DFT results

Task: estimate the harmonic transition-state theory on RPBE//rev-vdW-DF2 result for the reaction CHCCHCHCHC* → CHCCH* + CHCHC* on N/Ti-terminated TiN(100).
Answer: decadic logarithm of the forward rate coefficient in s⁻¹ at 200 °C -2.8, decadic logarithm of the forward rate coefficient in s⁻¹ at 300 °C 0.0, decadic logarithm of the forward rate coefficient in s⁻¹ at 400 °C 2.0 and log10 of the reverse rate constant in s⁻¹ at 300 °C, per site at unit coverages 6.8

Task: estimate the harmonic transition-state theory on RPBE//rev-vdW-DF2 result for the reaction AlH(CH3)2* → AlH(CH3)* + CH3* on Al-terminated RuAl(100) precovered with 3.1 (Cp) per nm² (1.61 nm² cell) (remark: an adsorbed state may be short-lived; no saddle, and the path may rise further).
Answer: decadic logarithm of the forward rate coefficient in s⁻¹ at 200 °C 0.8, decadic logarithm of the forward rate coefficient in s⁻¹ at 300 °C 2.6 and decadic logarithm of the forward rate coefficient in s⁻¹ at 400 °C 3.9

Task: estimate the harmonic transition-state theory on r2SCAN+rVV10//rev-vdW-DF2 result for the reaction Ru(dmpd)2* → Ru(CH3C(CH2)CHC(CH2)CH2)(dmpd)* + H* on Ru(10-15) precovered with 11.8 H per nm² (1.69 nm² cell, dmpd: 2,4-dimethylpentadienyl) (remark: the same calculation in rev-vdW-DF2 missed its lab check on clean surfaces' barriers; an adsorbed state may be short-lived; may be too fast, as any rise to the separated fragments isn't counted).
Answer: decadic logarithm of the forward rate coefficient in s⁻¹ at 200 °C 6.6, decadic logarithm of the forward rate coefficient in s⁻¹ at 300 °C 7.7 and decadic logarithm of the forward rate coefficient in s⁻¹ at 400 °C 8.5

Q: What does harmonic transition-state theory on optB88-vdW//rev-vdW-DF2 give for the elementary step CH3C(O)CHC(CH2)O* → CH3C(O)CHCCH2* + O* on the Si-precovered (15.8 per nm²) Si-terminated PtSi(011) surface, axes b < a < c (1.58 nm² cell) (remark: the same calculation in rev-vdW-DF2 missed its lab check on clean surfaces' barriers; the surface itself rearranges; the layer rearranges into a higher form than its reference, and a lower one may exist; the search may have missed a lower arrangement of the layer; the barrier may be too low, as DFT didn't follow the whole path)?
A: The decadic logarithm of the forward rate coefficient in s⁻¹ at 200 °C is 7.7, the decadic logarithm of the forward rate coefficient in s⁻¹ at 300 °C is 8.7, the decadic logarithm of the forward rate coefficient in s⁻¹ at 400 °C is 9.5 and the log10 of the reverse rate constant in s⁻¹ at 300 °C, per site at unit coverages is 4.0.

Q: What does harmonic transition-state theory on RPBE//rev-vdW-DF2 give for the reaction cyclo[C(CH2O)CHCHCHCH]* → cyclo[C(CH2)CHCHCHCH]* + O* on Pt(111)?
A: The decadic logarithm of the forward rate coefficient in s⁻¹ at 200 °C is 3.5, the decadic logarithm of the forward rate coefficient in s⁻¹ at 300 °C is 5.3, the decadic logarithm of the forward rate coefficient in s⁻¹ at 400 °C is 6.5 and the log10 of the reverse rate constant in s⁻¹ at 300 °C, per site at unit coverages is 2.2.

Q: What does harmonic transition-state theory on optB88-vdW//rev-vdW-DF2 give for C2H2* → CHC* + H* on the Si/Ti-terminated C54-TiSi2(131) surface (lattice parameters a < b < c) (remark: the same calculation in rev-vdW-DF2 missed its lab check on barriers)?
A: The decadic logarithm of the forward rate coefficient in s⁻¹ at 200 °C is 0.5, the decadic logarithm of the forward rate coefficient in s⁻¹ at 300 °C is 2.8, the decadic logarithm of the forward rate coefficient in s⁻¹ at 400 °C is 4.5, the log10 of the reverse rate constant in s⁻¹ at 300 °C, per site at unit coverages is 6.6 and the log₁₀ of the surface reaction probability per collision from the gas phase at 300 °C is 0.0.

Task: estimate the harmonic transition-state theory on rev-vdW-DF2 result for Mo(C6H6)2(ads) → Mo(C6H6)(ads) + C6H6(ads) on H-covered Mo(321), initial H coverage 10.8 atoms nm⁻² (1.67 nm² cell) (remark: this method missed its lab check on clean surfaces' barriers; an adsorbate's ring lies on the surface, and has nearly left its metal; no saddle, and the path may rise further; may be too fast, as any rise to the separated fragments isn't counted).
Answer: decadic logarithm of the forward rate coefficient in s⁻¹ at 200 °C 9.1, decadic logarithm of the forward rate coefficient in s⁻¹ at 300 °C 9.8 and decadic logarithm of the forward rate coefficient in s⁻¹ at 400 °C 10.3

Task: estimate the harmonic transition-state theory on optB88-vdW//rev-vdW-DF2 result for the surface step HfBr2* + H* → HfBr* + HBr* on the Hf/N-terminated (100) face of HfN (remark: the same calculation in rev-vdW-DF2 missed its lab check on barriers; a lower path, on which other bonds change too, may exist; freeing the products takes more than this barrier; a reactant or product has no intact minimum).
Answer: log10 of the forward reaction rate per site in s⁻¹ at unit coverages and 200 °C -23.8, log10 of the forward reaction rate per site in s⁻¹ at unit coverages and 300 °C -17.3 and log10 of the forward reaction rate per site in s⁻¹ at unit coverages and 400 °C -12.7

Q: What does harmonic transition-state theory on optB88-vdW//rev-vdW-DF2 give for the surface reaction CH2CCH2_ads → CH2CCH_ads + H_ads on tetragonal MoSi2(110) terminated by both Mo and Si atoms (remark: the same calculation in rev-vdW-DF2 missed its lab check on barriers)?
A: The decadic logarithm of the forward rate coefficient in s⁻¹ at 200 °C is 7.9, the decadic logarithm of the forward rate coefficient in s⁻¹ at 300 °C is 8.9, the decadic logarithm of the forward rate coefficient in s⁻¹ at 400 °C is 9.6, the log10 of the reverse rate constant in s⁻¹ at 300 °C, per site at unit coverages is 8.8 and the log₁₀ of the surface reaction probability per collision from the gas phase at 300 °C is 0.0.

Task: estimate the harmonic transition-state theory on rev-vdW-DF2 result for the dissociation step Ni(CH2CHCH2)2(ad) → Ni(CH2CHCH2)(ad) + CH2CHCH2(ad) on Al/Ni-terminated NiAl(110) precovered with 22.4 × 10¹⁴ Ni atoms/cm² (0.94 nm² cell) (remark: this method missed its lab check on clean surfaces' barriers; the surface itself rearranges; the layer rearranges into a higher form than its reference, and a lower one may exist; an adsorbed state may be short-lived; the barrier may be too high, as the path starts above the reactants' lowest state; the saddle has no imaginary mode on a rigid slab; the saddle is mainly another motion than the bond's breaking; may be too fast, as any rise to the separated fragments isn't counted).
Answer: decadic logarithm of the forward rate coefficient in s⁻¹ at 200 °C 7.8, decadic logarithm of the forward rate coefficient in s⁻¹ at 300 °C 8.6 and decadic logarithm of the forward rate coefficient in s⁻¹ at 400 °C 9.2

Task: estimate the harmonic transition-state theory on optB88-vdW//rev-vdW-DF2 result for Ta(CH3O)5(NH)_ads → Ta(CH3OH)(CH3O)4N_ads on TaN(10-11) (ε phase, N surface termination) (remark: the same calculation in rev-vdW-DF2 missed its lab check on barriers).
Answer: decadic logarithm of the forward rate coefficient in s⁻¹ at 200 °C 1.6, decadic logarithm of the forward rate coefficient in s⁻¹ at 300 °C 3.6, decadic logarithm of the forward rate coefficient in s⁻¹ at 400 °C 5.1 and 300 °C reverse rate constant, log10(k/s⁻¹) 10.0

Task: estimate the harmonic transition-state theory on r2SCAN+rVV10//rev-vdW-DF2 result for the reaction Al(C2H5)2(hfac)* → Al(C2H5)2* + hfac* on Al/Cu-terminated θ-CuAl2(101) (hfac: hexafluoroacetylacetonate) (remark: the same calculation in rev-vdW-DF2 missed its lab check on barriers; the path may rise further; only an estimate, as no saddle converged).
Answer: decadic logarithm of the forward rate coefficient in s⁻¹ at 200 °C 2.9, decadic logarithm of the forward rate coefficient in s⁻¹ at 300 °C 4.7, decadic logarithm of the forward rate coefficient in s⁻¹ at 400 °C 6.0 and log₁₀ of the surface reaction probability per collision from the gas phase at 300 °C 0.0

Task: estimate the harmonic transition-state theory on optB88-vdW//rev-vdW-DF2 result for the reaction Ti(CH3)2Cp2* → Ti(CH3)Cp2* + CH3* on Si/Ti-terminated Ti5Si3(0001) (remark: the same calculation in rev-vdW-DF2 missed its lab check on barriers; the program warned about an electronic state).
Answer: decadic logarithm of the forward rate coefficient in s⁻¹ at 200 °C 3.0, decadic logarithm of the forward rate coefficient in s⁻¹ at 300 °C 4.6, decadic logarithm of the forward rate coefficient in s⁻¹ at 400 °C 5.7 and log₁₀ of the surface reaction probability per collision from the gas phase at 300 °C 0.0

Q: What does harmonic transition-state theory on RPBE//rev-vdW-DF2 give for the reaction Rh(cod)(Cp)* → Rh(cyclo[CCH2CH2CHCHCH2CH2CH])(Cp)* + H* on Rh(211) precovered with 7.9 NH per nm² (1.78 nm² cell, cod: 1,5-cyclooctadiene) (remark: may be too fast, as any rise to the separated fragments isn't counted; the reactant is unbound in this method, so this means little)?
A: The decadic logarithm of the forward rate coefficient in s⁻¹ at 200 °C is -6.4, the decadic logarithm of the forward rate coefficient in s⁻¹ at 300 °C is -3.1 and the decadic logarithm of the forward rate coefficient in s⁻¹ at 400 °C is -0.8.

Task: estimate the harmonic transition-state theory on RPBE//rev-vdW-DF2 result for the reaction Co(tmeda)Cl2* → Co(tmeda)Cl* + Cl* on Si-terminated CoSi2(111) precovered with 6.1 Co per nm² (1.49 nm² cell, tmeda: tetramethylethylenediamine) (remark: an adsorbed state may be short-lived; the saddle has no imaginary mode on a rigid slab; may be too fast, as any rise to the separated fragments isn't counted).
Answer: decadic logarithm of the forward rate coefficient in s⁻¹ at 200 °C 12.4, decadic logarithm of the forward rate coefficient in s⁻¹ at 300 °C 12.4 and decadic logarithm of the forward rate coefficient in s⁻¹ at 400 °C 12.4

Task: estimate the harmonic transition-state theory on r2SCAN+rVV10//rev-vdW-DF2 result for the decomposition of surface-bound Mo(OH)Cl4 to surface-bound MoCl4 and OH on silicon-terminated Mo5Si3(110) (remark: the same calculation in rev-vdW-DF2 missed its lab check on barriers).
Answer: decadic logarithm of the forward rate coefficient in s⁻¹ at 200 °C 10.2, decadic logarithm of the forward rate coefficient in s⁻¹ at 300 °C 10.8 and decadic logarithm of the forward rate coefficient in s⁻¹ at 400 °C 11.2